Simulation summary

Task: estimate the r2SCAN result for Ti6CrIr5 in Cmmm (remark: metallic, and in good metals electrons carry most of the heat).
Answer: Pugh's ratio B/G 2.58, P-wave velocity V_P 5.38 km/s, transverse acoustic velocity 2.72 km/s, average elastic wave velocity v_m 3.05 km/s, θ_D 372 K and minimum lattice thermal conductivity 1.0 W/mK

Task: estimate the r2SCAN result for Rh2ZnSn in Fm-3m (remark: metallic, and in good metals electrons carry most of the heat).
Answer: Pugh's ratio B/G 6.53, P-wave velocity V_P 4.62 km/s, transverse acoustic velocity 1.65 km/s, average elastic wave velocity v_m 1.87 km/s, θ_D 226 K and minimum lattice thermal conductivity 0.73 W/mK

Task: estimate the r2SCAN result for WPd2Pt2 in C2/m (remark: metallic, and in good metals electrons carry most of the heat).
Answer: Pugh's ratio B/G 2.54, P-wave velocity V_P 4.79 km/s, transverse acoustic velocity 2.43 km/s, average elastic wave velocity v_m 2.73 km/s, θ_D 329 K and minimum lattice thermal conductivity 0.88 W/mK

Q: What does r2SCAN give for PdZn5 in Cmmm (remark: metallic, and in good metals electrons carry most of the heat)?
A: The Pugh's ratio B/G is 3.07, the P-wave velocity V_P is 4.45 km/s, the transverse acoustic velocity is 2.12 km/s, the average elastic wave velocity v_m is 2.38 km/s, the θ_D is 295 K and the minimum lattice thermal conductivity is 0.84 W/mK.

Task: estimate the r2SCAN result for Y2CoIrSi4 in Amm2 (remark: metallic, and in good metals electrons carry most of the heat).
Answer: Pugh's ratio B/G 2.41, P-wave velocity V_P 5.65 km/s, transverse acoustic velocity 2.92 km/s, average elastic wave velocity v_m 3.27 km/s, θ_D 378 K and minimum lattice thermal conductivity 0.97 W/mK

Q: What does r2SCAN give for Ruddlesden-Popper NaYTiO4 in Pbcm?
A: The Pugh's ratio B/G is 2.24, the P-wave velocity V_P is 6.65 km/s, the transverse acoustic velocity is 3.52 km/s, the average elastic wave velocity v_m is 3.93 km/s, the θ_D is 505 K and the minimum lattice thermal conductivity is 1.4 W/mK.

Task: estimate the r2SCAN result for Y4ZnPSe2 in P2/m (remark: metallic, and in good metals electrons carry most of the heat).
Answer: Pugh's ratio B/G 1.99, P-wave velocity V_P 4.85 km/s, transverse acoustic velocity 2.66 km/s, average elastic wave velocity v_m 2.97 km/s, θ_D 306 K and minimum lattice thermal conductivity 0.68 W/mK

Q: What does r²SCAN+rVV10 give for La4GeAsS2 in P2/m (remark: metallic, and in good metals electrons carry most of the heat)?
A: The Pugh's ratio B/G is 1.70, the P-wave velocity V_P is 4.78 km/s, the transverse acoustic velocity is 2.74 km/s, the average elastic wave velocity v_m is 3.05 km/s, the θ_D is 300 K and the minimum lattice thermal conductivity is 0.62 W/mK.

Task: estimate the r2SCAN result for BaLu2Si3O10 in P21/m.
Answer: Pugh's ratio B/G 2.18, P-wave velocity V_P 5.52 km/s, transverse acoustic velocity 2.95 km/s, average elastic wave velocity v_m 3.29 km/s, θ_D 414 K and minimum lattice thermal conductivity 1.1 W/mK

Task: estimate the r²SCAN+U result for Ag4FeF8 in C2/m (remark: metallic, and in good metals electrons carry most of the heat).
Answer: Pugh's ratio B/G 3.74, P-wave velocity V_P 3.10 km/s, transverse acoustic velocity 1.37 km/s, average elastic wave velocity v_m 1.55 km/s, θ_D 181 K and minimum lattice thermal conductivity 0.50 W/mK

Task: estimate the r2SCAN result for Ca2RuPt3Ge4 in P-4m2 (remark: metallic, and in good metals electrons carry most of the heat).
Answer: Pugh's ratio B/G 2.83, P-wave velocity V_P 4.44 km/s, transverse acoustic velocity 2.17 km/s, average elastic wave velocity v_m 2.44 km/s, θ_D 275 K and minimum lattice thermal conductivity 0.70 W/mK

Task: estimate the r2SCAN result for Hf2MnSi2 in P4/mbm (remark: metallic, and in good metals electrons carry most of the heat).
Answer: Pugh's ratio B/G 1.40, P-wave velocity V_P 5.39 km/s, transverse acoustic velocity 3.26 km/s, average elastic wave velocity v_m 3.60 km/s, θ_D 423 K and minimum lattice thermal conductivity 1.0 W/mK

Q: What does r2SCAN give for La2Co3Si5 in Ibam (remark: metallic, and in good metals electrons carry most of the heat)?
A: The Pugh's ratio B/G is 1.74, the P-wave velocity V_P is 6.04 km/s, the transverse acoustic velocity is 3.44 km/s, the average elastic wave velocity v_m is 3.82 km/s, the θ_D is 451 K and the minimum lattice thermal conductivity is 1.1 W/mK.

Q: What does r²SCAN+rVV10 give for Bi2SnSe4 in R-3m?
A: The Pugh's ratio B/G is 1.65, the P-wave velocity V_P is 3.08 km/s, the transverse acoustic velocity is 1.78 km/s, the average elastic wave velocity v_m is 1.98 km/s, the θ_D is 193 K and the minimum lattice thermal conductivity is 0.40 W/mK.

Q: What does r2SCAN give for TaRh2 in Pnma (remark: metallic, and in good metals electrons carry most of the heat)?
A: The Pugh's ratio B/G is 3.68, the P-wave velocity V_P is 4.95 km/s, the transverse acoustic velocity is 2.21 km/s, the average elastic wave velocity v_m is 2.50 km/s, the θ_D is 301 K and the minimum lattice thermal conductivity is 0.85 W/mK.

Q: What does r2SCAN give for ScNi4Pd in F-43m (remark: metallic, and in good metals electrons carry most of the heat)?
A: The Pugh's ratio B/G is 2.11, the P-wave velocity V_P is 5.87 km/s, the transverse acoustic velocity is 3.16 km/s, the average elastic wave velocity v_m is 3.53 km/s, the θ_D is 451 K and the minimum lattice thermal conductivity is 1.3 W/mK.

Task: estimate the r²SCAN+rVV10 result for Cs5S2F in C2/c.
Answer: Pugh's ratio B/G 2.58, P-wave velocity V_P 2.48 km/s, transverse acoustic velocity 1.25 km/s, average elastic wave velocity v_m 1.40 km/s, θ_D 126 K and minimum lattice thermal conductivity 0.25 W/mK

Task: estimate the r2SCAN result for VFe4Pt5 in P4/mmm (remark: metallic, and in good metals electrons carry most of the heat).
Answer: Pugh's ratio B/G 2.24, P-wave velocity V_P 4.91 km/s, transverse acoustic velocity 2.60 km/s, average elastic wave velocity v_m 2.90 km/s, θ_D 359 K and minimum lattice thermal conductivity 0.97 W/mK

Task: estimate the r2SCAN result for BaMn2O4(O2)2 in Fddd.
Answer: Pugh's ratio B/G 1.94, P-wave velocity V_P 4.68 km/s, transverse acoustic velocity 2.59 km/s, average elastic wave velocity v_m 2.89 km/s, θ_D 362 K and minimum lattice thermal conductivity 0.97 W/mK

Task: estimate the r²SCAN+U result for MgCoGe2O6 in P-1.
Answer: Pugh's ratio B/G 2.01, P-wave velocity V_P 6.71 km/s, transverse acoustic velocity 3.67 km/s, average elastic wave velocity v_m 4.09 km/s, θ_D 548 K and minimum lattice thermal conductivity 1.6 W/mK

Task: estimate the r2SCAN result for Hf3Mo2Au in P4/mmm (remark: metallic, and in good metals electrons carry most of the heat).
Answer: Pugh's ratio B/G 3.25, P-wave velocity V_P 4.07 km/s, transverse acoustic velocity 1.90 km/s, average elastic wave velocity v_m 2.14 km/s, θ_D 241 K and minimum lattice thermal conductivity 0.63 W/mK

Q: What does r2SCAN give for Mg2NiSi2 in C2/m (remark: metallic, and in good metals electrons carry most of the heat)?
A: The Pugh's ratio B/G is 2.16, the P-wave velocity V_P is 6.72 km/s, the transverse acoustic velocity is 3.59 km/s, the average elastic wave velocity v_m is 4.01 km/s, the θ_D is 477 K and the minimum lattice thermal conductivity is 1.2 W/mK.

Q: What does r²SCAN+rVV10 give for VOF3 in P21/c?
A: The Pugh's ratio B/G is 1.16, the P-wave velocity V_P is 3.78 km/s, the transverse acoustic velocity is 2.39 km/s, the average elastic wave velocity v_m is 2.63 km/s, the θ_D is 344 K and the minimum lattice thermal conductivity is 0.92 W/mK.

Task: estimate the r2SCAN result for AgMnSe2 in R3m (remark: metallic, and in good metals electrons carry most of the heat).
Answer: Pugh's ratio B/G 5.22, P-wave velocity V_P 3.60 km/s, transverse acoustic velocity 1.41 km/s, average elastic wave velocity v_m 1.59 km/s, θ_D 170 K and minimum lattice thermal conductivity 0.46 W/mK